First-principles data

1. anti-aligned PtSe2 bilayer in the AbC AcB registry, at +2% biaxial strain, sites lettered from the bottom, anions in capitals: rev-vdW-DF2 (remark: not checked against measurements; sensitive to the choice of valence shells) interlayer spacing between the facing atomic planes 2.739 Å